wurtsalt ZnZrN2 [P3m1, trigonal] ((0001) plane strained biaxially by -1.5%) was studied in r2SCAN meta-GGA, where its strain perpendicular to the (0001) plane equals 0.781 %.
Within r2SCAN meta-GGA, rhombohedral Cd4Zn3S5Te2 [R3m, rhombohedral] ((0001) plane strained biaxially by -0.5%) is found to have a strain perpendicular to the (0001) plane of 0.346 %.
Within r2SCAN meta-GGA, MgInGaO4 [R3m] (-2% biaxial strain in the (0001) plane) is found to have a strain perpendicular to the (0001) plane of 1.907 %.
trigonal GaSnSe3 [P-31m, trigonal] ((0001) plane strained biaxially by +0.75%) was studied in r²SCAN+D3(BJ), where its strain perpendicular to the (0001) plane equals -0.402 %.